Task: estimate the r²SCAN+SOC result for VSnO2 (R-3m).
Answer: total magnetic moment per atom 0.50 Bohr magnetons per atom

Q: What does PBEsol give for NiCuZnAl (F-43m) (cell parameters taken from PdCuZnAl)?
A: The total magnetic moment per atom is 0.00 Bohr magnetons per atom.

Q: What does rev-vdW-DF2 give for CsCl-type MnPd (remark: not the ground state)?
A: The total magnetic moment per atom is 2.19 Bohr magnetons per atom.

Q: What does HISS give for SrRuFeB2 (I-4m2)?
A: The total magnetic moment per atom is 0.41 Bohr magnetons per atom.